Calculated properties

* ordered In₀.₅Al₀.₂₅Ga₀.₂₅S₀.₅Te₀.₅ (C2): PBEsol (remark: doubtful: the cell and its end members may not have kept one structure) formation energy referenced to the C2 phases of InGaSTe and InAlSTe 65.81 meV per atom